Calculations on MnAl2TiO6 [R3] with LC-ωPBE (remark: not the ground state) yield a highest spin moment of any atom of 4.313 μ_B.

With DFT-r2SCAN, we obtain for Pt2Cu3Fe4 [Imm2, #44] (keeping the Fe4Pd3Pt2 lattice) an avg. NN distance r_NN of 2.581 Å and an average nearest-neighbor distance at the 12-coordinate Cu site of 2.710 Å.